Computed values

RPBE ΔSCF on r²SCAN+rVV10 geometries run on pristine iridium (111) substrate, surface Ir atom (bonded to 9 Ir, and to O of the adsorbate; 0.1 Å above the adsorbate-free surface's top heavy atom; one of 3 alike) beside reacted N2O (split into N2 (on Ir) and O (on Ir)), surface coverage 0.98 nm⁻² (remark: other products may be lower) finished: core-level Ir 4f7/2 binding energy (from the Fermi level, calibrated to one measured line) = 60.57 eV, core-level Ir 4f7/2 binding-energy shift (relative to the substrate's own line) = -0.24 eV